1. gas-phase reaction MoCl2(NH2)3 → MoCl(NH2)3 + Cl: CCSD(T)//PBE0-D3(BJ) (remark: a ground state's spin is unsure) BDE_298 327.3 kJ mol⁻¹
2. gas-phase reaction Zn(iBu)2 → Zn(iBu) + iBu: r2SCAN-D4//PBE0-D3(BJ) (remark: the same calculation in ωB97M-V missed its lab check) BDE_298 265.3 kJ mol⁻¹
3. gas-phase reaction TiHCl3 → TiCl3 + H: r2SCAN-D4//PBE0-D3(BJ) (remark: not checked against measurements) BDE_298 225.3 kJ mol⁻¹
4. gas-phase reaction AlCl2(NHEt) → AlCl2 + NHEt: CCSD(T)//PBE0-D3(BJ) (remark: not checked against measurements) BDE_298 421.3 kJ mol⁻¹
5. gas-phase reaction S(OiPr)2 → S(OiPr) + OiPr: ωB97M-V//PBE0-D3(BJ) (remark: not checked against measurements) BDE_298 272.2 kJ mol⁻¹, G(products) − G(reactants) at 298 K and 1 bar 212 kJ mol⁻¹, G(products) − G(reactants) at 500 K and 1 bar 169 kJ mol⁻¹, G(products) − G(reactants) at 700 K and 1 bar 127 kJ mol⁻¹
6. gas-phase reaction LaI2 → LaI + I: ωB97M(2)//PBE0-D3(BJ) (remark: not checked against measurements; a ground state's spin is unsure) BDE_298 367.9 kJ mol⁻¹
7. gas-phase reaction Hf(NMe2)3(OiPr) → Hf(NMe2)2(OiPr) + NMe2: CCSD(T)//PBE0-D3(BJ) (remark: not checked against measurements) BDE_298 393.9 kJ mol⁻¹
8. the gas-phase reaction WF4(OH)2 → WF3(OH)2 + F: ωB97M(2)//PBE0-D3(BJ) BDE_298 451.2 kJ mol⁻¹
9. gas-phase reaction ZnCl(NH2) → ZnCl + NH2: ωB97M-V//PBE0-D3(BJ) (remark: not checked against measurements) BDE_298 344.9 kJ mol⁻¹, G(products) − G(reactants) at 298 K and 1 bar 302 kJ mol⁻¹, G(products) − G(reactants) at 500 K and 1 bar 272 kJ mol⁻¹, G(products) − G(reactants) at 700 K and 1 bar 243 kJ mol⁻¹
10. gas-phase reaction Sc(guan)3 → Sc(guan)2 + guan, guan: N,N'-diisopropyl-2-dimethylamidoguanidinato: ωB97M-V//PBE0-D3(BJ) (remark: not checked against measurements; the functionals disagree widely) BDE_298 482.4 kJ mol⁻¹, G(products) − G(reactants) at 298 K and 1 bar 400 kJ mol⁻¹, G(products) − G(reactants) at 500 K and 1 bar 344 kJ mol⁻¹, G(products) − G(reactants) at 700 K and 1 bar 290 kJ mol⁻¹
11. gas-phase reaction Ba(OiPr)2 → Ba(OiPr) + OiPr: r2SCAN-D4//PBE0-D3(BJ) (remark: not checked against measurements) BDE_298 376.6 kJ mol⁻¹
12. gas-phase reaction SnMe3(NiPr2) → SnMe3 + NiPr2: ωB97M-V//PBE0-D3(BJ) (remark: not checked against measurements) BDE_298 261.5 kJ mol⁻¹, G(products) − G(reactants) at 298 K and 1 bar 204 kJ mol⁻¹, G(products) − G(reactants) at 500 K and 1 bar 164 kJ mol⁻¹, G(products) − G(reactants) at 700 K and 1 bar 126 kJ mol⁻¹
13. gas-phase reaction AlH2(OiPr) → AlH2 + OiPr: ωB97M(2)//PBE0-D3(BJ) (remark: not checked against measurements) BDE_298 493.4 kJ mol⁻¹
14. gas-phase reaction NF2Cl → NF2 + Cl: ωB97M-V//PBE0-D3(BJ) (remark: not checked against measurements) BDE_298 149.5 kJ mol⁻¹, G(products) − G(reactants) at 298 K and 1 bar 110 kJ mol⁻¹, G(products) − G(reactants) at 500 K and 1 bar 83 kJ mol⁻¹, G(products) − G(reactants) at 700 K and 1 bar 56 kJ mol⁻¹
15. gas-phase reaction Sn(OEt)2 → Sn(OEt) + OEt: PBE0-D3(BJ) (remark: not checked against measurements) BDE_298 324.1 kJ mol⁻¹, reaction entropy at a temperature of 298 K and a pressure of 1 bar 188 J/(mol K)
16. gas-phase reaction MoI2 → MoI + I: r2SCAN-D4//PBE0-D3(BJ) BDE_298 250.9 kJ mol⁻¹
17. gas-phase reaction Zr(NMe2)3(NSi2H6) → Zr(NMe2)3 + NSi2H6, NSi2H6: disilylamido: CCSD(T)//PBE0-D3(BJ) (remark: not checked against measurements) BDE_298 476.5 kJ mol⁻¹
18. gas-phase reaction ScCl2(SMe) → ScCl2 + SMe: ωB97M(2)//PBE0-D3(BJ) (remark: not checked against measurements) BDE_298 352.4 kJ mol⁻¹
19. the gas-phase reaction Pb(OH)3 → Pb(OH)2 + OH: ωB97M-V//PBE0-D3(BJ) (remark: not checked against measurements) BDE_298 86.9 kJ mol⁻¹, G(products) − G(reactants) at 298 K and 1 bar 50 kJ mol⁻¹, G(products) − G(reactants) at 500 K and 1 bar 24 kJ mol⁻¹, G(products) − G(reactants) at 700 K and 1 bar -2 kJ mol⁻¹
20. gas-phase reaction FeCl3 → FeCl2 + Cl: ωB97M(2)//PBE0-D3(BJ) BDE_298 226.5 kJ mol⁻¹
21. the gas-phase reaction SiMe3(NC4H8) → SiMe2(NC4H8) + Me, NC4H8: pyrrolidino: PBE0-D3(BJ) BDE_298 364.4 kJ mol⁻¹, reaction entropy at a temperature of 298 K and a pressure of 1 bar 164 J/(mol K)
22. the gas-phase reaction Rh(C5Me5)(chd) → Rh(C5Me5) + chd, chd: 1,3-cyclohexadiene: ωB97M-V//PBE0-D3(BJ) (remark: not checked against measurements; unsure, as CCSD(T) disagrees) BDE_298 324.2 kJ mol⁻¹, G(products) − G(reactants) at 298 K and 1 bar 264 kJ mol⁻¹, G(products) − G(reactants) at 500 K and 1 bar 221 kJ mol⁻¹, G(products) − G(reactants) at 700 K and 1 bar 179 kJ mol⁻¹
23. the gas-phase reaction BH2(NH2) → BH(NH2) + H: r2SCAN-D4//PBE0-D3(BJ) (remark: not checked against measurements) BDE_298 421.9 kJ mol⁻¹
24. gas-phase reaction YCp3(NH2Me) → YCp3 + MeNH2: PBE0-D3(BJ) (remark: not checked against measurements) BDE_298 79.2 kJ mol⁻¹, reaction entropy at a temperature of 298 K and a pressure of 1 bar 153 J/(mol K)